When SrCo2Cr2O8 (R-3) is calculated with DFT (r2SCAN), the calculated band gap on the k-point mesh, which may exceed the true gap (0 if below 0.1 eV) is 0.14 eV.